Simulation summary

Formula; Space group; System; Method; Wavenumber below which vibrational modes carry 50% of the heat current [1/cm]; Wavenumber below which vibrational modes carry 90% of the heat current [1/cm]
beta-InSe; No. 194; at 600 kelvin; r²SCAN+rVV10; 38; 73
MgSiAsP; I212121; at 600 K; DFT-r2SCAN; 53; 142
monoclinic ScAlO3; No. 11; at 600 kelvin; DFT-r2SCAN; 103; 285
YOF; P21/c; at 300 K; DFT-r2SCAN; 90; 338
rhombohedral Ni2CrTi3(PO4)6; No. 146; at 600 kelvin; r²SCAN+U; 60; 197
tetragonal Zn4TeSe2S; No. 121; at 300 kelvin; DFT-r2SCAN; 40; 82
Ca3In2As4; Pnnm; at 600 K; r²SCAN+rVV10; 42; 158
cubic ZnRh2O4; No. 227; at 600 kelvin; DFT-r2SCAN; 80; 216